First-principles data

ligand exchange Ni(acac)2 + SiH2I2 → Ni(acac)I + SiH2IOC(CH3)(CHC(CH3)(O)) in the gas phase, acac: acetylacetonate
functional: PW6B95-D3(BJ)//ωB97X-D3(BJ)
remark: not checked against measurements; a ground state's spin is unsure
ΔH of reaction at 298 K: 7.1 kJ mol⁻¹

gas-phase proton-transfer reaction HfH2(CH3O)2 + H2 → HfH3(CH3O) + CH3OH
functional: PBE0-D3(BJ)//ωB97X-D3(BJ)
remark: the same calculation in ωB97M-V missed its lab check on transition metals' reaction enthalpies
ΔH of reaction at 298 K: 192.0 kJ mol⁻¹

exchange reaction TiH3I(g) + SiH4(g) → TiH4(g) + SiH3I(g)
functional: ωB97M-V//ωB97X-D3(BJ)
remark: not checked against measurements
ΔH of reaction at 298 K: 114.1 kJ mol⁻¹
reaction Gibbs free energy (T = 100 °C, p = 1 bar): 115.0 kJ mol⁻¹
reaction Gibbs free energy (T = 200 °C, p = 1 bar): 115.2 kJ mol⁻¹
reaction Gibbs free energy (T = 300 °C, p = 1 bar): 115.3 kJ mol⁻¹
reaction Gibbs free energy (T = 400 °C, p = 1 bar): 115.4 kJ mol⁻¹

homogeneous gas reaction OsO4 + CH3OH → OsO3(CH3O)(OH) (addition route)
functional: PBE0-D3(BJ)//ωB97X-D3(BJ)
remark: not checked against measurements
ΔH of reaction at 298 K: 57.7 kJ mol⁻¹

gas-phase proton-transfer reaction MoO(CH3O)2Cl2 + CH3OH → MoO(CH3O)3Cl + HCl
functional: PW6B95-D3(BJ)//ωB97X-D3(BJ)
remark: the same calculation in ωB97M-V missed its lab check on transition metals' reaction enthalpies
ΔH of reaction at 298 K: 20.1 kJ mol⁻¹

gas-phase proton-transfer reaction MoO(NH2)3Cl + NH3 → MoO(NH2)4 + HCl
functional: PW6B95-D3(BJ)//ωB97X-D3(BJ)
remark: the same calculation in ωB97M-V missed its lab check on transition metals' reaction enthalpies
ΔH of reaction at 298 K: 101.8 kJ mol⁻¹

gas-phase reaction MoOF4 + Si(OSiH3)3 → MoF4 + Si(O)(OSiH3)3, second reactant: a molecular model of an E′ centre, which is a threefold Si with an unpaired electron; surface modeled: silica
functional: PW6B95-D3(BJ)//ωB97X-D3(BJ)
remark: not checked against measurements; the pair has a much lower bound form, so the molecule may stay on the site instead
ΔH of reaction at 298 K: 58.9 kJ mol⁻¹

gas-phase proton-transfer reaction RuO(NH2)F3 + NH3 → RuO(NH2)2F2 + HF
functional: PBE0-D3(BJ)//ωB97X-D3(BJ)
remark: the same calculation in ωB97M-V missed its lab check on transition metals' reaction enthalpies
ΔH of reaction at 298 K: -40.0 kJ mol⁻¹

gas-phase silylation Ti(CH3)2Cp2 + SiH4 → Ti(SiH3)(CH3)Cp2 + CH4
functional: PBE0-D3(BJ)//ωB97X-D3(BJ)
remark: not checked against measurements
ΔH of reaction at 298 K: -73.6 kJ mol⁻¹

the gas-phase protolysis WO2Cl2 + CH3C(O)OH → WO2(CH3C(O)O)Cl + HCl
functional: ωB97M-V//ωB97X-D3(BJ)
remark: this method missed its lab check on transition metals' reaction enthalpies
ΔH of reaction at 298 K: -4.4 kJ mol⁻¹
reaction Gibbs free energy (T = 100 °C, p = 1 bar): 6.4 kJ mol⁻¹
reaction Gibbs free energy (T = 200 °C, p = 1 bar): 9.7 kJ mol⁻¹
reaction Gibbs free energy (T = 300 °C, p = 1 bar): 12.9 kJ mol⁻¹
reaction Gibbs free energy (T = 400 °C, p = 1 bar): 16.0 kJ mol⁻¹

vapor-phase conversion of CoCl2 and SiCl3 into CoCl and SiCl4 by an abstraction mechanism
functional: ωB97M-V//ωB97X-D3(BJ)
remark: this method missed its lab check on transition metals' reaction enthalpies
ΔH of reaction at 298 K: -72.9 kJ mol⁻¹
reaction Gibbs free energy (T = 100 °C, p = 1 bar): -62.0 kJ mol⁻¹
reaction Gibbs free energy (T = 200 °C, p = 1 bar): -59.6 kJ mol⁻¹
reaction Gibbs free energy (T = 300 °C, p = 1 bar): -57.3 kJ mol⁻¹
reaction Gibbs free energy (T = 400 °C, p = 1 bar): -55.1 kJ mol⁻¹

vapor-phase conversion of Mo(CO)5 into MoH(GeH3)(CO)5 via GeH4 oxidative addition
functional: ωB97M-V//ωB97X-D3(BJ)
remark: this method missed its lab check on transition metals' reaction enthalpies; a species has a lower, rearranged form
ΔH of reaction at 298 K: -46.3 kJ mol⁻¹
reaction Gibbs free energy (T = 100 °C, p = 1 bar): 3.0 kJ mol⁻¹
reaction Gibbs free energy (T = 200 °C, p = 1 bar): 16.6 kJ mol⁻¹
reaction Gibbs free energy (T = 300 °C, p = 1 bar): 30.1 kJ mol⁻¹
reaction Gibbs free energy (T = 400 °C, p = 1 bar): 43.3 kJ mol⁻¹

gas-phase ligand exchange Ti(N(CH3)2)2Cl2 + AlH3 → TiH(N(CH3)2)2Cl + AlH2Cl
functional: ωB97M-V//ωB97X-D3(BJ)
remark: not checked against measurements
ΔH of reaction at 298 K: 23.0 kJ mol⁻¹
reaction Gibbs free energy (T = 100 °C, p = 1 bar): 16.9 kJ mol⁻¹
reaction Gibbs free energy (T = 200 °C, p = 1 bar): 15.0 kJ mol⁻¹
reaction Gibbs free energy (T = 300 °C, p = 1 bar): 13.1 kJ mol⁻¹
reaction Gibbs free energy (T = 400 °C, p = 1 bar): 11.1 kJ mol⁻¹

gas-phase proton-transfer reaction MoH(O)2Cl + H2 → MoH2(O)2 + HCl
functional: PBE0-D3(BJ)//ωB97X-D3(BJ)
remark: the same calculation in ωB97M-V missed its lab check on transition metals' reaction enthalpies
ΔH of reaction at 298 K: 139.3 kJ mol⁻¹

the gas-phase protolysis WO(NH2)Cl3 + NH3 → WO(NH2)2Cl2 + HCl
functional: ωB97M-V//ωB97X-D3(BJ)
remark: this method missed its lab check on transition metals' reaction enthalpies
ΔH of reaction at 298 K: 4.3 kJ mol⁻¹
reaction Gibbs free energy (T = 100 °C, p = 1 bar): 9.8 kJ mol⁻¹
reaction Gibbs free energy (T = 200 °C, p = 1 bar): 10.5 kJ mol⁻¹
reaction Gibbs free energy (T = 300 °C, p = 1 bar): 11.1 kJ mol⁻¹
reaction Gibbs free energy (T = 400 °C, p = 1 bar): 11.5 kJ mol⁻¹

gas-phase oxidative addition Ir(MeCp) + H2S → IrH(MeCp)(SH)
functional: PBE0-D3(BJ)//ωB97X-D3(BJ)
remark: the same calculation in ωB97M-V missed its lab check on transition metals' reaction enthalpies; strong spin-orbit coupling is left out
ΔH of reaction at 298 K: -370.3 kJ mol⁻¹

exchange reaction Ga(C2H5)3(g) + GeH4(g) → GaH(C2H5)2(g) + GeH3CH2CH3(g)
functional: ωB97M-V//ωB97X-D3(BJ)
remark: not checked against measurements
ΔH of reaction at 298 K: -0.5 kJ mol⁻¹
reaction Gibbs free energy (T = 100 °C, p = 1 bar): -13.0 kJ mol⁻¹
reaction Gibbs free energy (T = 200 °C, p = 1 bar): -17.1 kJ mol⁻¹
reaction Gibbs free energy (T = 300 °C, p = 1 bar): -21.3 kJ mol⁻¹
reaction Gibbs free energy (T = 400 °C, p = 1 bar): -25.7 kJ mol⁻¹

exchange reaction ReF6(g) + SiCl4(g) → ReClF5(g) + SiCl3F(g)
functional: r2SCAN-D4//ωB97X-D3(BJ)
remark: not checked against measurements; strong spin-orbit coupling is left out
ΔH of reaction at 298 K: -46.3 kJ mol⁻¹

gas-phase proton-transfer reaction Ta(CH3)3Cl2 + CH3CH2OH → Ta(CH3CH2O)(CH3)2Cl2 + CH4
functional: ωB97M-V//ωB97X-D3(BJ)
remark: this method missed its lab check on transition metals' reaction enthalpies
ΔH of reaction at 298 K: -176.5 kJ mol⁻¹
reaction Gibbs free energy (T = 100 °C, p = 1 bar): -167.6 kJ mol⁻¹
reaction Gibbs free energy (T = 200 °C, p = 1 bar): -164.8 kJ mol⁻¹
reaction Gibbs free energy (T = 300 °C, p = 1 bar): -161.8 kJ mol⁻¹
reaction Gibbs free energy (T = 400 °C, p = 1 bar): -158.7 kJ mol⁻¹

gas-phase ligand exchange NiH(tmeda)Cl + AlH3 → NiH2(tmeda) + AlH2Cl, tmeda: tetramethylethylenediamine
functional: PW6B95-D3(BJ)//ωB97X-D3(BJ)
remark: not checked against measurements; a ground state's spin is unsure
ΔH of reaction at 298 K: -14.1 kJ mol⁻¹

gas-phase proton-transfer reaction SiH2I2 + CH3CH(CH3)OH → SiHI2OCH(CH3)2 + H2
functional: PBE0-D3(BJ)//ωB97X-D3(BJ)
ΔH of reaction at 298 K: -97.3 kJ mol⁻¹

gas-phase reaction Ru(cyclo[CHCHCHCHN])(EtCp) + Si(OH)3(Si(OH)3) → Ru(cyclo[CHCHCHCHN])(Si(OH)3) + Si(OH)3(cyclo[C(CH2CH3)CHCHCHCH]), second reactant: a molecular model of an oxygen vacancy, which is an Si-Si bond; surface modeled: silica
functional: r2SCAN-D4//ωB97X-D3(BJ)
remark: not checked against measurements; the new group bends back onto the metal, which a surface may not allow
ΔH of reaction at 298 K: 278.9 kJ mol⁻¹

gas-phase oxygen transfer IrCp + N2O → IrOCp + N2
functional: CCSD(T)//ωB97X-D3(BJ)
remark: the same calculation in ωB97M-V missed its lab check on transition metals' reaction enthalpies; strong spin-orbit coupling is left out
ΔH of reaction at 298 K: -534.7 kJ mol⁻¹

gas-phase abstraction Ti(N(CH3)2)3Cp + CH3 → Ti(CH3NCH2)(N(CH3)2)2Cp + CH4
functional: PW6B95-D3(BJ)//ωB97X-D3(BJ)
remark: the same calculation in ωB97M-V missed its lab check on transition metals' reaction enthalpies
ΔH of reaction at 298 K: -110.9 kJ mol⁻¹